Calculated properties

Ta3NbN6 [P63/mcm, No. 193]
functional: r²SCAN+rVV10
shear modulus μ: 56 GPa
Young modulus: 155 GPa

Ba2GaNbO6 [Fm-3m]
functional: r2SCAN
volumetric mass density: 6.75 g/cc
energy above the lowest-energy combination of other phases: -5 meV atom⁻¹
crystal binding energy relative to isolated atoms: 5.98 eV atom⁻¹

MgBe25Te26 [P3]
functional: r2SCAN
volumetric mass density: 4.95 g/cc
energy above the lowest-energy combination of other phases: 16 meV atom⁻¹
crystal binding energy relative to isolated atoms: 3.47 eV atom⁻¹

Ca2Y6SbSe7 [R-3m, No. 166]
functional: r2SCAN
calculated band gap Eg: 0.00 eV

BaB2N2F2 [P-3, No. 147]
functional: r²SCAN+rVV10
ΔEf: -2.58 eV atom⁻¹

rutile CoO2 (1 0 0) surface
functional: r2SCAN
surface formation energy: 1.56 J/m2

GaAlF6 [R-3], temperature: 300
functional: r2SCAN
lattice contribution to the thermal conductivity at room temperature, maximized over direction (Boltzmann equation, r2SCAN functional): 15.38 W m⁻¹ K⁻¹
mean κ_lat at room temperature with no phonon–isotope scattering (r2SCAN phonon BTE): 12.46 W m⁻¹ K⁻¹
4ph scattering rate Γ_4ph normalised by the total rate for heat-carrying modes at room temperature (BTE with r2SCAN force constants): 6.5 %
phonon MFP at 50% of cumulative κL at room temperature from the Boltzmann transport equation with r2SCAN: 24.5 nm
κ_lat along the a axis at room temperature from the phonon Boltzmann equation in r2SCAN: 10.96 W m⁻¹ K⁻¹
κL along b at room temperature (r2SCAN, phonon BTE): 10.96 W m⁻¹ K⁻¹

Hf2Si3 (1 1 2) surface [Pmmn, No. 59]
functional: r²SCAN+rVV10
surface formation energy: 1.85 J/m2

BaCd2Sb2 [P63/mmc, No. 194]
functional: r2SCAN
volumetric mass density: 6.12 g/cc
energy above the lowest-energy combination of other phases: 23 meV atom⁻¹
crystal binding energy relative to isolated atoms: 2.53 eV atom⁻¹
density of states at the Fermi energy: 0.01 per eV per atom

GaRhO3 [P63/mmc, No. 194], temperature: 300
functional: Boltzmann equation in PET-MAD, on a structure that the potential relaxed and DFT didn't
direction-averaged lattice thermal conductivity at room temperature from the phonon BTE with a machine-learning interatomic potential: 55.17 W m⁻¹ K⁻¹
lattice contribution to the thermal conductivity at room temperature, maximum over all directions (Boltzmann transport, machine-learnt potential): 65.74 W m⁻¹ K⁻¹
Boltzmann-transport lattice thermal conductivity κl along the poorest-conducting direction at room temperature from a machine-learned force field: 34.02 W m⁻¹ K⁻¹
ratio of κL along the most conductive direction to that along the least conductive at room temperature (Boltzmann transport, ML interatomic potential): 1.93
mean phonon thermal conductivity κph at room temperature for isotopically pure material (Boltzmann transport, machine-learned force field): 56.23 W m⁻¹ K⁻¹
average phonon linewidth-to-frequency ratio at room temperature from the Boltzmann transport equation with a machine-learned interatomic potential: 0.81 %

Ac2Ge2O7 [P21/c, No. 14], temperature: 300
functional: r2SCAN
κL along c at room temperature (r2SCAN-BTE): 1.20 W m⁻¹ K⁻¹

GeSbTe3 [R-3, No. 148]
functional: HSE06
calculated smallest direct band-gap energy Eg,dir: 0.54 eV

Ga5Bi2 [R-3m, No. 166]
functional: r²SCAN+D4
magnetic moment: 0.00 μB/atom

Ca2PdH4 (0 1 0) surface [Pnma, No. 62]
functional: r2SCAN
VBM depth below vacuum: 4.03 eV

AlB2-type BaGa2 [P6/mmm, No. 191], spin-orbit: if heavy
functional: phonons alone in r²SCAN, at 300 K
resistivity due to electron-phonon scattering at room temperature: 82.85 μΩ cm
conduction-electron mean free path at room temperature calculated with r2SCAN plus any correction for spin-orbit interaction: 3.8 nm

ZnNiGe2O6 [R3, No. 146], temperature: 300
functional: r²SCAN+U
remark: without scattering by spins
lattice thermal conductivity along the most conductive direction at room temperature (BTE, r2SCAN+U): 12.20 W m⁻¹ K⁻¹
directionally averaged isotopically pure lattice thermal conductivity κ_lat at room temperature from the Boltzmann transport equation with r²SCAN+U: 11.62 W m⁻¹ K⁻¹
a-axis lattice thermal conductivity κ_lat at room temperature (r2SCAN+U, phonon BTE): 12.20 W m⁻¹ K⁻¹
lattice thermal conductivity along the b axis at room temperature (BTE, r2SCAN+U): 12.20 W m⁻¹ K⁻¹
c-axis lattice thermal conductivity at room temperature from the Boltzmann transport equation with r2SCAN+U: 9.77 W m⁻¹ K⁻¹

AgCrP2S6 [P-31c, No. 163]
functional: r2SCAN
volumetric mass density: 3.21 g/cc
energy above the lowest-energy combination of other phases: 14 meV atom⁻¹
crystal binding energy relative to isolated atoms: 3.57 eV atom⁻¹

Cu2ZnBr4 [I-42m]
functional: r²SCAN+rVV10
pressure derivative of the average refractive index (dn/dP): 21.76 10⁻³ per GPa
maximum stress-optic constant C: 51 per TPa
largest longitudinal-mode acousto-optic figure of merit: 29.95 10⁻¹⁵ s³/kg
highest value of the Brillouin figure n⁷p²/(ρv): 500.3 10⁻⁹ m² s/kg

PbY3Mn4Te20 [Pmm2, No. 25]
functional: r²SCAN+rVV10
maximum magnetic moment on an individual atom: 4.16 μB
saturation magnetization: 0.00 T
Fermi-level spin polarization magnitude: 0.00 %
lowest energy among non-FM spin configurations, referenced to FM: -394 meV per magnetic atom

Ca8GeSb [P4mm]
functional: vdW-DF-cx
volumetric mass density: 2.43 g/cc
energy above the lowest-energy combination of other phases: 78 meV atom⁻¹
density of states at the Fermi energy: 0.78 per eV per atom

HfTaCo (3 3 2) surface [P4/mbm, No. 127], ISPIN = 1
functional: r2SCAN
vacuum work function: 4.08 eV

K3C4S [R-3m, No. 166], wavelength: 1064, thickness: 10
functional: PBEsol
lowest of the three principal plasma energies: 0.00 eV
ratio of the second-largest to the largest principal plasma energy: 1
photon-energy span of the optically clear window above the lowest-lying plasmon mode: 1.38 eV
spectral reflectance at 1064 nm: 66 %
plasmonic quality factor −ε1/ε2 at 1064 nm: 0.64
L* value: 28

Zn2SnSiAs4 [I-42m, No. 121]
functional: r²SCAN+rVV10
cell volume per atom: 23.0 Å^3/atom

CaCdF4 [I41/amd, No. 141]
functional: r2SCAN
bulk elastic modulus: 101 GPa